* Si0.5Ge0.5(100)-(2×1), with one H on each dimer atom, reaction Ge-H* + Si3H8 → Ge-SiH3* + SiH3(SiH3), 1.22 nm² cell, gas at 10 Pa: transition-state theory on r²SCAN+rVV10 (remark: this method missed its lab check on sticking probabilities; one random arrangement of the alloy; with estimated vibrations) log10 of the site-normalised net rate (s⁻¹) at 150 °C, parallel reactions not considered -21.1, log10 of the site-normalised net rate (s⁻¹) at 250 °C, parallel reactions not considered -17.3, log10 of the site-normalised net rate (s⁻¹) at 350 °C, parallel reactions not considered -14.6, log10 of the site-normalised net rate (s⁻¹) at 450 °C, parallel reactions not considered -12.6
* Cu2O(100) with 5.6 bridging OH/nm² (model of native copper oxide), reaction O-H* + HfCl4 → O-HfCl3* + HCl at a full inhibitor layer of 3-hexyne (bound by hexyne + H* → C6H11*; 2.8 per nm²), lateral cell area: 1.43 nm²: rev-vdW-DF2//r²SCAN+rVV10 (remark: not checked against measurements; a higher saddle may lie on the way; an unconfirmed saddle) ΔE_TS (vs. separated reactants) -0.07 eV, E_TS − E_IS, with the adsorbed state as initial state (IS) 0.76 eV, TS energy on the inhibited surface relative to that on the uninhibited surface, each at its best site 0.45 eV
* clean cobalt (0001) surface, bis(cyclopentadienyl)cobalt adsorbed on a full inhibitor layer of butanethiol (bound by BuSH → C4H9S* + ½ H2; 6.1 per nm²), less one molecule per cell,, lateral cell area: 1.47 nm²: transition-state theory on optB88-vdW//r²SCAN+rVV10 (remark: not checked against measurements; its electronic state is in doubt; with estimated vibrations) k_B T² d ln k_des/dT for molecular desorption at 250 °C 0.57 eV, common logarithm of k_des in s⁻¹ for the molecularly adsorbed species leaving intact at 150 °C 9.7, common logarithm of k_des in s⁻¹ for the molecularly adsorbed species leaving intact at 250 °C 11.0, common logarithm of k_des in s⁻¹ for the molecularly adsorbed species leaving intact at 350 °C 11.9
* a-Si3N4 surface bearing 4.3 NH2 groups and 4.3 NH groups per nm², HfCl4 adsorbed on a full inhibitor layer of octylphosphonic acid (bound by OctPO3H2 + NH2* → PC8H18O3* + NH3; 4.3 per nm²), 10 Pa gas pressure, 1.16 nm² cell: transition-state theory on ωB97M-V//r²SCAN+rVV10 (remark: not checked against measurements; one patch of a glass that a learned potential made; the slab has a lower form; with estimated vibrations) log10(equilibrium coverage) of the molecularly adsorbed species at 250 °C, as a fraction of sites and with reactions neglected -8.1
* α-cristobalite SiO2(101) with 4.9 single silanols per nm², reaction O-H* + Hf(NEtMe)4 → O-Hf(NEtMe)3* + HNEtMe (Hf(NEtMe)4 = tetrakis(ethylmethylamido)hafnium), 1.63 nm² cell, gas at 10 Pa: transition-state theory on optB88-vdW//r²SCAN+rVV10 (remark: r2SCAN+rVV10 missed its lab check on sticking probabilities; an upper limit; no saddle was found) log10 of the reaction probability per surface collision at 250 °C 0.0
* clean copper (110) surface, MoCl5 adsorbed on a full inhibitor layer of butanethiol (bound by BuSH → C4H9S* + ½ H2; 5.6 per nm²), less one molecule per cell,, lateral cell area: 1.08 nm²: transition-state theory on rev-vdW-DF2//r²SCAN+rVV10 (remark: not checked against measurements; it binds more strongly between the inhibitors; the adsorbed precursor is ionized, so this holds only at about one per cell; with estimated vibrations) k_B T² d ln k_des/dT for molecular desorption at 400 °C 1.06 eV, common logarithm of k_des in s⁻¹ for the molecularly adsorbed species leaving intact at 250 °C 6.6, common logarithm of k_des in s⁻¹ for the molecularly adsorbed species leaving intact at 400 °C 8.9, common logarithm of k_des in s⁻¹ for the molecularly adsorbed species leaving intact at 550 °C 10.3
* amorphous HfO2 slab terminated by 6.7 F per nm², reaction F* + HfCl4 → Cl* + HfFCl3 at a full inhibitor layer of aniline (bound by aniline → aniline*; 3.3 per nm²), less one molecule per cell,, 10 Pa gas pressure, 1.19 nm² cell: transition-state theory on HSE06-D3(BJ)//r²SCAN+rVV10 (remark: not checked against measurements; one patch of a glass that a learned potential made; the slab has a lower form; with estimated vibrations) log10 of the site-normalised net rate (s⁻¹) at 150 °C, parallel reactions not considered 4.2, log10 of the site-normalised net rate (s⁻¹) at 250 °C, parallel reactions not considered 4.1, log10 of the site-normalised net rate (s⁻¹) at 350 °C, parallel reactions not considered 4.1
* bare W(110), reaction C2H5S2* → C2H5S* + S* at a full inhibitor layer of 1,2-ethanedithiol (bound by ethanedithiol → C2H5S2* + ½ H2; 3.4 per nm²), 1.48 nm² cell: transition-state theory on optB88-vdW//r²SCAN+rVV10 (remark: r2SCAN+rVV10 missed its lab check on layers' densities and losses; the products may lie far above their lowest places; with estimated vibrations) decadic logarithm of the reverse reaction rate constant, k in s⁻¹, at 250 °C 3.8
* NH-covered TiN(111) with one group on every site that the next nitrogen layer would occupy, reaction Ru(tmm)(CO)3 → Ru(tmm)(CO)2* + CO (Ru(tmm)(CO)3 = tricarbonyl(trimethylenemethane)ruthenium), lateral cell area: 0.93 nm²: r²SCAN+rVV10 Ru–C separation at the saddle point for the bond that breaks 3.26 Å, lower bound on the magnitude of the imaginary vibrational frequency at the transition state 60 cm-1, ZPE(TS) − ZPE(separated reactants) -0.08 eV
* AlN(0001), with NH2 on three in four of the top Al atoms and NH3 on the rest, carrying the product of Mo(MeCp)(CO)2(NO) → Mo(MeCp)(CO)(NO)* + CO, H2 adsorbed, 10 Pa gas pressure, 1.00 nm² cell: transition-state theory on optB88-vdW//r²SCAN+rVV10 (remark: not checked against measurements; the polar slab has an unscreened field) log10(equilibrium coverage) of the molecularly adsorbed species at 250 °C, as a fraction of sites and with reactions neglected -6.7
* clean ruthenium (0001) surface, bis(ethylcyclopentadienyl)ruthenium adsorbed on a full inhibitor layer of butylsilane (bound by SiH3(nBu) → SiC4H10* + H2; 6.3 per nm²), less one molecule per cell,, 10 Pa gas pressure, 1.57 nm² cell: transition-state theory on rev-vdW-DF2//r²SCAN+rVV10 (remark: not checked against measurements; the reference layer relaxed to a lower form; with estimated vibrations) log10(equilibrium coverage) of the molecularly adsorbed species at 250 °C, as a fraction of sites and with reactions neglected -9.5
* W native oxide, modeled as a-WO3 with 4.1 OH/nm², HfCl4 adsorbed on a full inhibitor layer of 3-hexyne (bound by hexyne + H* → C6H11*; 2.7 per nm²), less one molecule per cell,, 10 Pa gas pressure, 1.46 nm² cell: transition-state theory on rev-vdW-DF2//r²SCAN+rVV10 (remark: not checked against measurements; one patch of a glass that a learned potential made; the adsorbed precursor has a lower state, perhaps behind a barrier; with estimated vibrations) log10(equilibrium coverage) of the molecularly adsorbed species at 250 °C, as a fraction of sites and with reactions neglected -6.2